- Ba2TiNbO6 in P4/mmm, neutral niobium self-interstitial, 30-atom simulation cell, with respect to the elemental phases: optB88-vdW (remark: doubtful: it includes the strain energy of another functional's geometry) formation energy 8.15 eV
- Tl4InI5, film with its surfaces parallel to the (010) planes, ~10 Å thick, outermost In replaced by Na: DFT (PBEsol) mean distance to the nearest neighbour 3.334 Å, height between the outermost atoms 6.815 Å, distance from a replaced site to the nearest atom of the rest of the film 3.166 Å
- NaYP2S6 in P-1, neutral vacancy on the sulfur sublattice (site 1 of 6), 40-atom simulation cell, with respect to the elemental phases: DFT (r2SCAN) formation energy 1.60 eV
- La3TiAlS7 in P63: hybrid DFT (HSE06) largest spin moment on one atom 1.414 μB